First-principles data

NiHfSi in F-43m, #216 / SCAN / incompressibility: 171 GPa